Calculated properties

compound	space group	system	method	remark	surface energy σ [J/m^2]
Hf<sub>4</sub>VN<sub>4</sub>(1 0 0) surface	I4/m	t<sub>film</sub> = 3.4 Å	r2SCAN+SOC	doubtful: it includes the strain energy of another functional's geometry	2.02
TiMo<sub>3</sub>(0 1 0) surface	Immm	t<sub>film</sub> = 6.6 Å	LDA	doubtful: it includes the strain energy of another functional's geometry	3.26
SrPd2Al	P63/mmc	(10-10) surface, 11.3 Å film	r²SCAN	-	1.29
CaAgGe<sub>2</sub>(0 1 0) surface	P2<sub>1</sub>/m	t<sub>film</sub> = 4.2 Å	r²SCAN	-	0.85
Al3PAs2	P63mc	(10-10) surface, 3.4 Å film	HSE	-	0.61
barium indate(0 0 1) surface	C2/m	t<sub>film</sub> = 11.9 Å	optB86b-vdW	doubtful: it includes the strain energy of another functional's geometry	1.15
V2AlN	R-3m	(11-20) surface, 5.7 Å film	HSE	doubtful: it includes the strain energy of another functional's geometry	2.23
InAuNiSn(0 1 0) surface	C2/m	t<sub>film</sub> = 8.3 Å	SOGGA	doubtful: it includes the strain energy of another functional's geometry	1.16